Simulation summary

Crystal	Case	Theory	r(C···O) of the scissile bond in the transition structure [angstrom]	ν_imag of the transition state (magnitude, slab frozen) [cm-1]	q_ads(TS), net Bader charge [e]	ZPE correction to E_a,fwd [eV]
reaction HCOOH* → HCO* + OH* on Ir(111) precovered with 2.5 Me-amd per nm²	1.61 nm² cell, Me-amd: N,N'-dimethylacetamidinate	rev-vdW-DF2	1.95	226	-0.71	-0.02
formation of CH₂* and O* from HCHO* on the Rh(111) slab with EtCp preadsorbed at a surface density of 1.9 nm⁻²	1.57 nm² cell	rev-vdW-DF2	2.08	414	-0.77	-0.06